DFT results

A sheet of SiTe2 was studied in LDA (remark: doubtful), where its work function equals 5.0 eV.
A 2D sheet of VWSe$_{4}$ (in the MoWSe$_{4}$ lattice) was studied in LDA (remark: doubtful), where its work function equals 5.6 eV.
Within GGA-PBEsol, a 2D sheet of NdLaSe$_{6}$ (in the NdLaTe$_{6}$ lattice) is found to have a work function of 6.1 eV.
A 2D sheet of Ti$_{3}$SnS$_{8}$ (in the Zr$_{3}$SnS$_{8}$ lattice) was studied in GGA-PBE (remark: doubtful), where its work function equals 6.5 eV.
Within LDA, an isolated sheet of WNbTe₄ (tungsten niobium telluride) is found to have a work function of 5.1 eV.
A 2D sheet of GeBiSbS$_{4}$ (in-plane uniaxial ε = +4%, ⊥ shortest lattice translation) was studied in rev-vdW-DF2 (remark: doubtful), where its work function equals 6.3 eV.
A sheet of Cd2SeTe was studied in MS2, where its work function equals 4.9 eV.
A 2D sheet of HfMoS$_{4}$ was studied in GGA-PBEsol, where its work function equals 6.2 eV.